At the transition-state theory on optB88-vdW//r²SCAN+rVV10 (no better than guessing on published processes) level, the initial uptake of methoxo(methyl)bis(methylcyclopentadienyl)hafnium with no inhibitor on clean copper (111) versus OH-terminated amorphous InGaZnO4 (6.9 OH/nm²) (gas-phase precursor at a pressure of 10 Pa) (remark: r2SCAN+rVV10 missed its lab check on sticking probabilities; first steps on ideal surfaces, not a film's selectivity; one patch of a glass that a learned potential made; the limits are for a further step that takes 1 s or no time; the slab has a lower form; this approach missed its lab check on selectivity; uptake on Cu(111) may be too high) shows a lower limit of log10 of the uptake rate on Cu(111) over that on InGaZnO4 (150 °C) of -10.3, a lower limit of log10 of the uptake rate on Cu(111) over that on InGaZnO4 (250 °C) of -9.7, a lower limit of log10 of the uptake rate on Cu(111) over that on InGaZnO4 (350 °C) of -9.3, a upper limit of log10 of the uptake rate on Cu(111) over that on InGaZnO4 (150 °C) of -2.1, a upper limit of log10 of the uptake rate on Cu(111) over that on InGaZnO4 (250 °C) of -3.1 and a upper limit of log10 of the uptake rate on Cu(111) over that on InGaZnO4 (350 °C) of -3.7.